Calculated properties

ZrNbRu2 in P4/mmm, no. 123 | r²SCAN | real part of the dielectric function at 633 nm 14 | imaginary dielectric function ε2(633 nm) 24
Ag3In in P6_3/mmc, no. 194 | r²SCAN | real part of the dielectric function at 633 nm -12 | imaginary dielectric function ε2(633 nm) 9.5
TiHg2Cd in P4/mmm | r²SCAN | real part of the dielectric function at 633 nm 4.0 | imaginary dielectric function ε2(633 nm) 15
rocksalt yttrium bismuthide in Fm-3m, no. 225 | r²SCAN+rVV10 | real part of the dielectric function at 633 nm 9.7 | imaginary dielectric function ε2(633 nm) 13